Calculated properties

| Formula | System | Method | Remark | Thermodynamic transition level ε(+1/-1) relative to the valence band maximum of amorphous Hf<sub>0.5</sub>Zr<sub>0.5</sub>O<sub>2</sub> [eV] |
|---|---|---|---|---|
| V_O with added F near the a-Hf<sub>0.5</sub>Zr<sub>0.5</sub>O<sub>2</sub>/a-SiO<sub>2</sub> interface | 0.3 Å into the a-Hf<sub>0.5</sub>Zr<sub>0.5</sub>O<sub>2</sub> from interface 1 | HSE06 | one site in one model; includes a wider rearrangement of the stack; its depth differs with its charge; this method missed its lab check | 3.99 |